DFT results

[LAK on r²SCAN geometries] amorphous oxide with a metal composition of In:Ga:Zn = 1:1:4, H atom (of a hydroxyl; nearest O at 0.988 and 1.70 Å; its O has Zn at 2.04 Å (which has 4 O), Ga at 2.07 Å (5 O), Zn at 2.31 Å (4 O)) at interstitial H (charge -1; as a hydroxyl; nearest metals Zn at 2.4 Å, Ga at 2.6 Å, Zn at 2.6 Å, Ga at 2.7 Å and Zn at 2.8 Å) (remark: such values missed their lab check, which had only other elements; a learned potential made the glass; the structure isn't a minimum in HSE06; it may ionize in a larger cell; metals trap two of the electrons, and in HSE06 such forms are almost never as stable as charge +1; includes a lasting rearrangement of the glass): electric quadrupole coupling constant C_Q of the ²H nucleus = 0.218 MHz, quadrupolar asymmetry = 0.06
[DFT-r2SCAN] amorphous oxide with a metal composition of In:Ga:Zn = 3:2:1, H atom (of a hydroxyl; nearest O at 0.995 and 1.76 Å; its O has Ga at 1.86 Å (which has 4 O), In at 2.19 Å (6 O)) at interstitial H (charge +1; as a hydroxyl; nearest metals Ga at 2.5 Å, In at 2.7 Å, Zn at 2.8 Å, Ga at 3.1 Å and In at 3.1 Å) (remark: such values missed their lab check, which had only other elements; a learned potential made the glass; includes a lasting rearrangement of the glass): electric quadrupole coupling constant C_Q of the ²H nucleus = 0.209 MHz, quadrupolar asymmetry = 0.07
[LAK on r²SCAN geometries] amorphous Ga-Zn-O with Ga:Zn = 1:1, H atom (of a hydroxyl; nearest O at 0.979 and 1.90 Å; its O has Zn at 1.96 Å (which has 4 O), Zn at 2.04 Å (4 O), Zn at 2.12 Å (4 O)) at interstitial H (charge +1; as a hydroxyl; nearest metals Zn at 2.4 Å, Zn at 2.4 Å, Zn at 2.6 Å, Ga at 2.7 Å and Zn at 2.7 Å) (remark: such values missed their lab check, which had only other elements; a learned potential made the glass; includes a lasting rearrangement of the glass): electric quadrupole coupling constant C_Q of the ²H nucleus = 0.251 MHz, quadrupolar asymmetry = 0.06
[HSE06 on r²SCAN geometries] amorphous oxide with a metal composition of In:Ga:Zn = 2:3:1, H atom (neighbours Ga at 1.59 Å (which has 3 O), In at 1.99 Å (4 O); nearest O at 2.56 and 2.64 Å) at an O vacancy holding two H (charge 0; as two H on metals; the missing O was bonded to 2 In and 1 Ga; nearest metals Ga at 1.8 Å, In at 2.1 Å, In at 2.5 Å, Ga at 3.0 Å and Zn at 3.0 Å) (remark: such values missed their lab check, which had only other elements; a learned potential made the glass): electric quadrupole coupling constant C_Q of the ²H nucleus = 0.091 MHz, quadrupolar asymmetry = 0.09
[DFT-r2SCAN] amorphous oxide with a metal composition of In:Ga:Zn = 1:1:2, H atom (neighbours In at 1.73 Å (which has 5 O); nearest O at 2.55 and 2.68 Å) at an O vacancy holding two H (charge 0; as two H on metals; the missing O was bonded to 2 In and 2 Zn; nearest metals Zn at 1.8 Å, In at 2.2 Å, In at 2.4 Å, Zn at 2.6 Å and Ga at 3.3 Å) (remark: such values missed their lab check, which had only other elements; a learned potential made the glass): electric quadrupole coupling constant C_Q of the ²H nucleus = 0.059 MHz, quadrupolar asymmetry = 0.04
[DFT-r2SCAN] am-InGaZnO4, H atom (neighbours In at 1.71 Å (which has 5 O); nearest O at 2.49 and 2.53 Å) at an O vacancy holding one H (charge -1; as H on metal; the missing O was bonded to 1 In and 2 Ga; nearest metals Ga at 1.7 Å, Ga at 1.8 Å, In at 2.4 Å, Zn at 2.8 Å and Zn at 3.2 Å) (remark: such values missed their lab check, which had only other elements; a learned potential made the glass; metals trap two of the electrons, and in HSE06 such forms are almost never as stable as charge +1): electric quadrupole coupling constant C_Q of the ²H nucleus = 0.062 MHz, quadrupolar asymmetry = 0.13
[HSE06 on r²SCAN geometries] amorphous In-Ga-O with In:Ga = 1:5, H atom (of a hydroxyl; nearest O at 0.993 and 1.66 Å; its O has Ga at 1.88 Å (which has 5 O), Ga at 1.95 Å (4 O); H at 2.00 Å) at an O vacancy with two H 4.0 and 5.8 Å away (charge +2; as one H on metal and a hydroxyl; the missing O was bonded to 3 Ga; the metals nearest to the vacant site are Ga at 2.1 Å, Ga at 2.2 Å, Ga at 2.6 Å, Ga at 2.8 Å and Ga at 3.0 Å) (remark: such values missed their lab check, which had only other elements; a learned potential made the glass; includes a lasting rearrangement of the glass): electric quadrupole coupling constant C_Q of the ²H nucleus = 0.202 MHz, quadrupolar asymmetry = 0.01
[HSE06 on r²SCAN geometries] amorphous In-Ga-Zn oxide (In:Ga:Zn = 1:2:1), H atom (neighbours Zn at 1.65 Å (which has 3 O), Ga at 1.81 Å (5 O); nearest O at 2.43 and 2.70 Å) at interstitial H (charge -1; as H on metal; nearest metals Zn at 1.6 Å, Ga at 1.8 Å, Ga at 2.6 Å, Ga at 3.2 Å and In at 3.2 Å) (remark: such values missed their lab check, which had only other elements; a learned potential made the glass; usually not the lowest form at this charge; includes a lasting rearrangement of the glass): electric quadrupole coupling constant C_Q of the ²H nucleus = 0.069 MHz, quadrupolar asymmetry = 0.22